Simulation summary

rSCAN run on Ca2N (space group R-3m) finished: D(E) averaged from about 0.2 eV below to about 0.2 eV above EF = 0.277 states/eV per atom, avg. Fermi velocity vF = 5.013 10⁵ m/s
LAK run on Pb2RuTaO6 (space group Pmm2) finished: D(E) averaged from about 0.2 eV below to about 0.2 eV above EF = 0.205 states/eV per atom, spin polarization around the Fermi energy = -98.40 %, highest spin magnetic moment among all atomic sites = 0.754 μ_B
TPSS run on Li2AgSn (space group F-43m), at a pressure of 5 GPa finished: D(E) averaged from about 0.2 eV below to about 0.2 eV above EF = 0.241 states/eV per atom, avg. Fermi velocity vF = 10.76 10⁵ m/s
DFT (PBEsol) run on TiMoN2 (space group P6_3/mmc), (0001) plane strained biaxially by -1% finished: D(E) averaged from about 0.2 eV below to about 0.2 eV above EF = 0.359 states/eV per atom
DFT (PBEsol) run on KSc3VP4 (space group P-43m), (001) plane strained biaxially by -2.4% finished: D(E) averaged from about 0.2 eV below to about 0.2 eV above EF = 1.048 states/eV per atom, ΔE vs. the undeformed cell = 5.525 meV/atom, average in-plane stress (tensile positive) = -1.456 GPa
DFT (PBE) run on NbWTe4 (space group P-6m2) finished: D(E) averaged from about 0.2 eV below to about 0.2 eV above EF = 0.571 states/eV per atom
revPBE run on Hf4ZnSn (space group C2/m), (001) plane strained biaxially by +3% finished: D(E) averaged from about 0.2 eV below to about 0.2 eV above EF = 0.452 states/eV per atom, ΔE vs. the undeformed cell = 19.23 meV/atom, average in-plane stress (tensile positive) = 4.775 GPa
r2SCAN+rVV10 run on RbSr3AsSe2 (space group P4/mmm), -3% biaxial strain parallel to (001), zero out-of-plane strain finished: D(E) averaged from about 0.2 eV below to about 0.2 eV above EF = 0.202 states/eV per atom
DFT (PBE) run on Sc2Ta2GaAs (space group F222), (010) plane strained biaxially by -1.6% (remark: doubtful) finished: D(E) averaged from about 0.2 eV below to about 0.2 eV above EF = 0.372 states/eV per atom
MS2 run on BaFe2PSb (space group I4mm), using the BaFe2PAs cell parameters finished: D(E) averaged from about 0.2 eV below to about 0.2 eV above EF = 0.581 states/eV per atom
DFT (PBE) run on B2Al3AsSb4 (space group Imm2) (remark: doubtful) finished: D(E) averaged from about 0.2 eV below to about 0.2 eV above EF = 0.057 states/eV per atom
r2SCAN meta-GGA run on L12 PdPt3, shear strain of +1.2% between the [110] and [001] directions finished: D(E) averaged from about 0.2 eV below to about 0.2 eV above EF = 1.730 states/eV per atom, ΔE vs. the undeformed cell = 0.492 meV/atom, stress in shear = 0.865 GPa
DFT-LDA run on ZrPtSe4 (space group P-3m1) finished: D(E) averaged from about 0.2 eV below to about 0.2 eV above EF = 0.186 states/eV per atom
DFT-LDA run on AgCo2Ni (space group P4mm), using the FeCo2Ni cell parameters finished: D(E) averaged from about 0.2 eV below to about 0.2 eV above EF = 0.984 states/eV per atom, avg. Fermi velocity vF = 3.010 10⁵ m/s, spin polarization around the Fermi energy = -60.24 %, highest spin magnetic moment among all atomic sites = 1.564 μ_B
DFT (PBEsol) run on Ag4AsF (space group R-3m), at a pressure of 2.5 GPa finished: D(E) averaged from about 0.2 eV below to about 0.2 eV above EF = 0.177 states/eV per atom
DFT-LDA run on Cu2CoSn (space group Fm-3m) (remark: not the ground state) finished: D(E) averaged from about 0.2 eV below to about 0.2 eV above EF = 0.783 states/eV per atom, avg. Fermi velocity vF = 4.081 10⁵ m/s, spin polarization around the Fermi energy = -27.73 %, highest spin magnetic moment among all atomic sites = 0.499 μ_B